Computed values

hydroxylated monoclinic HfO2(-111), with 2.3 terminal OH and 2.3 bridging OH per nm², surface Hf atom (bonded to 6 O, and to N of the adsorbate; 1.8 Å below the adsorbate-free surface's top heavy atom; one of 2 alike) beside the adsorbed product of the step O-Hf(C5H5)(NMe2)2* + O3 → O-Hf(NMe2)2(C5H5O3)* (earlier: HfCp(NMe2)3 binds at O-H and loses NMe2 as HNMe2), coverage 0.76 per nm² by r²SCAN on r²SCAN+rVV10 geometries (remark: the product may have lower forms) => Hf Bader charge (ground state) 2.64 e, Bader charge of Hf with the core hole (hole charge included) 2.76 e, range of initial-state Hf 4f7/2 core-level shifts among like atoms (max − min) 0.10 eV
(Y, Sb) co-doped anatase TiO$_2$ (1 Y_Ti + 1 Sb_Ti in 8 f.u.), lowest arrangement found, stress-free, space group P1 by r²SCAN+rVV10 (remark: not checked against measurements) => largest deviation of O from its ideal lattice site 0.59 Å
SiCl2 adsorbed on Si0.5Ge0.5(100)-(2×1), with one H on each dimer atom, coverage 0.82 per nm², reacted: its Si on 1 Ge and 1 Si, inserted into a surface bond, and in the surface 1 Ge-Si bond opened by ωB97M-V//r²SCAN+rVV10 (remark: not checked against measurements; one random arrangement of the alloy; other products may be lower) => reactive adsorption energy from the gas (negative if exothermic) -2.01 eV
clean W(110), C atom (bonded to O and 2 C, and to W of the surface) of intact adsorbed acetone, coverage 0.88 per nm² by PBEsol ΔSCF on r²SCAN+rVV10 geometries (remark: not checked against measurements) => core-level C 1s binding-energy shift (relative to C bonded to O and 2 C in gaseous acetone, after adding the adsorbate-free surface's work function) -3.51 eV
B2 MgAg (Pm-3m), r2SCAN structure by HSE06 => ρ₀ × λ, isotropic constant electron mean free path 9.18 ×10⁻¹⁶ Ω m²
cleavage of hydrogen from surface-bound SiH$_3$OH, with SiH$_2$OH and H both staying adsorbed, on Mo$_5$Si$_3$(110) terminated by silicon by RPBE//rev-vdW-DF2 (remark: only an estimate, as no saddle converged) => E$_{TS}$ − E$_{IS}$, with the adsorbed reactant as initial state 0.34 eV, transition-state level on the energy profile, with the gas-phase reactant as zero -0.34 eV
bare a-InGaZnO$_4$, B atom (bonded to 3 Cl, and to O of the surface) of intact adsorbed BCl3, coverage 0.86 per nm² by r²SCAN ΔSCF on r²SCAN+rVV10 geometries (remark: not checked against measurements; one small patch, and a learned potential made the glass; partly dissociated, with a bond stretched by over 18%; at best metastable, as a reacted form is lower) => B 1s CLS relative to B coordinated to 3 Cl in an isolated BCl$_3$ molecule -1.02 eV, initial-state contribution to the B 1s core-level shift relative to B bonded to 3 Cl in gas-phase BCl$_3$ 0.33 eV, final-state term of ΔBE(B 1s) vs. gas-phase BCl$_3$ (reference B bonded to 3 Cl) -1.35 eV
gas-phase abstraction Ru(cymene)(chd) + H → Ru(cyclo[C(C(CH3)2)CHCHC(CH3)CHCH])(chd) + H2, chd: 1,3-cyclohexadiene, cymene: p-cymene by transition-state theory with Eckart tunneling on ωB97M-V//ωB97X-D3(BJ) (remark: not checked against measurements) => base-10 logarithm of the high-pressure-limit probability of reaction per collision at 100 °C -4.7, base-10 logarithm of the high-pressure-limit probability of reaction per collision at 200 °C -4.2, base-10 logarithm of the high-pressure-limit probability of reaction per collision at 300 °C -3.9, base-10 logarithm of the high-pressure-limit probability of reaction per collision at 400 °C -3.6
reaction SiF$_2$Cl$_2$(g) + e⁻ → SiF$_2$Cl⁻(g) + Cl(g) by B2GP-PLYP-D3(BJ)//ωB97X-D3(BJ) (remark: not checked against measurements) => thermochemical onset at 0 K 2.28 eV
amorphous SiO$_2$/monolayer MoS$_2$ stack, O dangling bond (backed by one Si) (charge -1; 0.7 Å into the amorphous SiO2 from the interface; nearest its centre are O at 0.0 Å, Si at 1.5 Å and O at 2.7 Å) in a stack by PBEsol on HSE06+D3(BJ) geometries (remark: atoms' shifts narrowly missed their lab check; one small model of the interface) => average initial-state Mo 3d BE shift due to the defect for 2 atoms 4.4 Å from its center -0.41 eV, defect-induced initial-state O 1s core-level shift for one atom 4.5 Å from the defect center -0.62 eV
amorphous Al$_2$O$_3$ with 7.2 OH/nm², reaction OH* + Hacac → acac* + H2O (Hacac = acetylacetone (enol)), 1.11 nm² cell, gas at 10 Pa by transition-state theory on optB88-vdW//r²SCAN+rVV10 (remark: r2SCAN+rVV10 missed its lab check on sticking probabilities; one patch of a glass that a learned potential made; other bonds change too; the slab has a lower form) => log10 of the net turnover frequency in s⁻¹ at 150 °C, neglecting competing reactions 3.1, log10 of the net turnover frequency in s⁻¹ at 250 °C, neglecting competing reactions 4.2, log10 of the net turnover frequency in s⁻¹ at 350 °C, neglecting competing reactions 3.9, log10 of the net turnover frequency in s⁻¹ at 450 °C, neglecting competing reactions 3.5
diamond cubic Si (Fd-3m), Sn on Si's site next to a vacancy of Si, charge -1, spin 1/2, about C2h symmetry, nucleus: Si with 3 Si at 2.34 to 2.40 Å and 1 Sn at 2.84 Å, with the most spin, mean of 4 alike by PBEsol on HSE06 geometries (remark: sensitive to the k-mesh; the isotropic part lacks core polarization) => ²⁹Si isotropic hf coupling (A$_{xx}$ + A$_{yy}$ + A$_{zz}$)/3 -105 MHz, anisotropic ²⁹Si hyperfine constant b (A∥ = a + 2b) -13.2 MHz
F_S in free-standing monolayer 1T-SnS$_2$ by HSE06 => charge state with the lowest formation energy at midgap E$_F$ 1 e, highest thermodynamically stable charge state 1 e, stable charge state, min. -1 e
O vacancy with added N near the interface of amorphous HfO2 on monolayer WSe2, 2.0 Å into the amorphous HfO2 from interface 1 by TASK (remark: one site in one model; one charge is only metastable; the same calculation in HSE06 missed its lab check) => E(0/-1) − E$_v$, 1L-WSe$_2$ -0.47 eV
O vacancy near the SiO$_2$/4H-SiC(11-20) interface, 0.0 Å into the amorphous SiO2 from interface 1, total charge 0, reaction: Si-Si + H2 → Si-H + H-Si by HISS (remark: one path at one site in one model; may include a change elsewhere in the stack; not checked against measurements) => energy of the transition state with respect to the neutral site plus free H$_2$ 2.38 eV, relative energy of the final state (zero: separated neutral site and H$_2$ gas molecule) 0.27 eV
interstitial carbon at the 48.9° (1 -4 0)/(-10 -2 7) asymmetric Σ51 grain boundary in bcc Mo, site ranked 64 of 123 from the most stable by a learned potential, 0.81 solute atoms per nm² by GGA-PBEsol (remark: not checked against measurements) => segregation energy relative to the most stable bulk Mo site (negative = bound) -0.91 eV
wurtzite AlN doped with 41.7% Cr on the cation sites, stress-free, one quasi-random Al28Cr20N48 cell, uniform polarization reversal through the layered hexagonal structure by r²SCAN (remark: not checked against measurements; an electronic state is unsure; a structure has almost no gap, so the k-mesh may be too coarse) => polarisation switching barrier 26.8 meV per formula unit, energy of the switched state referenced to the as-built state, dopants staying on the same sites -3.1 meV per formula unit
an isolated pair of neutral Be and Zn atoms, lowest electronic state found, relative to the separate atoms by scalar-relativistic PBE0 (remark: not checked against measurements) => potential energy of interaction with the atoms 0.35 Å apart 682.0 eV, potential energy of interaction with the atoms 0.4 Å apart 492.0 eV, potential energy of interaction with the atoms 0.45 Å apart 364.7 eV, potential energy of interaction with the atoms 0.5 Å apart 273.4 eV, potential energy of interaction with the atoms 0.6 Å apart 155.5 eV, potential energy of interaction with the atoms 0.7 Å apart 90.75 eV
clean (0001)-oriented surface of La$_2$O$_3$ in the hexagonal phase, etch step HBr(g) → Br (on 2 La) + H (on 1 O) (HBr splitting its H-Br bond, starting over La and O), 1.20 nm² cell by r²SCAN+rVV10 => ZPVE correction to the adsorption energy before reaction 0.04 eV, ΔE$_{ZPE}$ for the reaction, from isolated reactants to product 0.16 eV
α-cristobalite SiO2(101) with 4.9 single silanols per nm², band of the skeletal bend at N bonded to two C and Hf (mixed with the torsion of CH3 bonded to N; Hf-N stretch of N bonded to two C and Hf; one mode per cell) at the reacting site after the step O-Hf(C5H5)(NMe2)2* → O-HfH(C5H5)(NMe2)* + MeN=CH2 (earlier: HfCp(NMe2)3 binds at O-H and loses NMe2 as HNMe2), 1.6 nm² cell by r²SCAN+rVV10 (remark: such values missed their lab check in r2SCAN+rVV10; the product may have lower forms) => harmonic frequency ω 333 cm⁻¹, ω$_{harm}$ (D in place of H) 289 cm⁻¹
clean Cu(111), reaction AlH3(NMe3) → AlH3* + NMe3* (AlH3(NMe3) = trihydrido(trimethylamine)aluminium), 0.88 nm² cell by r²SCAN+rVV10 (remark: not checked against measurements) => reaction energy with the products still adsorbed and the surface annealed, referenced to the separated reactants -1.72 eV
gas-phase dissociative ionization e⁻ + ReO2Me → ReO2 + CH3⁺ + 2 e⁻ by r²SCAN-D4//ωB97X-D3(BJ) (remark: not checked against measurements) => thermochemical onset at 0 K 13.43 eV
H_i defect in amorphous Ga-Zn oxide, cation ratio Ga:Zn = 1:1, 162-atom sample no. 4 by r²SCAN + transition-state theory (remark: a learned potential made the glass; the activation energy is too high, to judge by measurements) => base-10 logarithm of the defect diffusivity in cm²/s at 100 °C in the +1 charge state -16.9, base-10 logarithm of the defect diffusivity in cm²/s at 200 °C in the +1 charge state -13.7, base-10 logarithm of the defect diffusivity in cm²/s at 300 °C in the +1 charge state -11.6, base-10 logarithm of the defect diffusivity in cm²/s at 400 °C in the +1 charge state -10.1
Se vacancy in free-standing puckered monolayer SnSe by r²SCAN+rVV10 + SOC (remark: one charge is never the lowest in HSE06 (negative U); such values missed their lab check) => acceptor level (0/1-) above E$_v$ 1.04 eV, acceptor level (0/1-) below E$_c$ 0.27 eV, defect level ε(0/-1) with respect to the vacuum level -3.61 eV